GaSCl (space group R3m, No. 160) was studied in HSE06+D3, where its single-crystal elastic constant C33 equals 21.14 GPa, its single-crystal elastic constant C44 equals 3.85 GPa and its polycrystalline Poisson's ratio ν (Hill average) equals 0.260.
Ba2AuO2Br (space group R-3m, No. 166) was studied in GGA-PBEsol, where its single-crystal elastic constant C33 equals 63.82 GPa, its single-crystal elastic constant C44 equals 11.54 GPa, its polycrystalline Poisson's ratio ν (Hill average) equals 0.363, its polycrystalline longitudinal sound velocity equals 3.229 km/s, its polycrystalline transverse sound velocity equals 1.499 km/s and its Debye characteristic temperature from elastic data equals 168.3 K.
Within rVV10, AlSe (space group P6_3mc, No. 186) is found to have a single-crystal elastic constant C33 of 37.88 GPa, a single-crystal elastic constant C44 of 7.82 GPa and a polycrystalline Poisson's ratio ν (Hill average) of 0.268.
Hf2OsAl3 (space group P63/mmc) was studied in HSE06, where its single-crystal elastic constant C33 equals 324.9 GPa, its single-crystal elastic constant C44 equals 126.3 GPa, its polycrystalline Poisson's ratio ν (Hill average) equals 0.240, its polycrystalline longitudinal sound velocity equals 5.412 km/s, its polycrystalline transverse sound velocity equals 3.165 km/s and its Debye characteristic temperature from elastic data equals 408.9 K.
Within GGA-PBEsol, BaMg2Cu3 (space group P4/mmm, No. 123) is found to have a single-crystal elastic constant C33 of 110.1 GPa, a single-crystal elastic constant C44 of 23.21 GPa, a polycrystalline Poisson's ratio ν (Hill average) of 0.291, a polycrystalline longitudinal sound velocity of 3.914 km/s, a polycrystalline transverse sound velocity of 2.124 km/s and a Debye characteristic temperature from elastic data of 265.2 K.
Within r²SCAN, CsRbCdFeH6 (space group P3m1, No. 156) (on the lattice of CsRbMgFeH6) is found to have a single-crystal elastic constant C33 of 183.1 GPa, a single-crystal elastic constant C44 of 4.83 GPa and a polycrystalline Poisson's ratio ν (Hill average) of 0.298.
NaCd2AlTe4 (space group I-42m, No. 121) was studied in r²SCAN, where its single-crystal elastic constant C33 equals 37.00 GPa, its single-crystal elastic constant C44 equals 16.23 GPa, its polycrystalline Poisson's ratio ν (Hill average) equals 0.356, its polycrystalline longitudinal sound velocity equals 3.222 km/s, its polycrystalline transverse sound velocity equals 1.522 km/s and its Debye characteristic temperature from elastic data equals 156.5 K.
Within r²SCAN, ordered Ge0.2Si0.8 (space group I4_1/amd, No. 141) is found to have a single-crystal elastic constant C33 of 159.9 GPa, a single-crystal elastic constant C44 of 79.45 GPa, a polycrystalline Poisson's ratio ν (Hill average) of 0.208, an empirical-model Hv of 10.07 GPa, a polycrystalline longitudinal sound velocity of 7.794 km/s and a polycrystalline transverse sound velocity of 4.731 km/s. In the lab, Ge0.2Si0.8 (alloy, Fd-3m) shows a Poisson's ratio of 0.235 (polycrystal, n-type, ball milled and hot pressed) and a nanoindentation hardness of 13.7 GPa (polycrystal, n-type, ball milled, spark plasma sintered).